With HSE06, we obtain for Ca3NbAu4 [P4/mmm] a mean atomic volume of 22.1 Å3/atom.
Calculations on Co2S [Cmcm] with r2SCAN+rVV10 yield a DOS within ~0.2 eV of EF of 0.924 states/eV per atom.